First-principles data

Crystal	Symmetry	Theory	Bulk modulus [GPa]
DyBO3	C2/c	r2SCAN+rVV10	187